When Cl8 F1 H3 La4 (Imm2) is calculated with HSE06+D3, the energy relative to the composition-weighted average of LaHCl2 and LaFCl2 in their P63/mmc forms is 2.718 meV atom⁻¹.

When Cl8 F3 H1 La4 (Imm2) is calculated with HSE06+D3, the energy relative to the composition-weighted average of LaHCl2 and LaFCl2 in their P63/mmc forms is 2.425 meV atom⁻¹.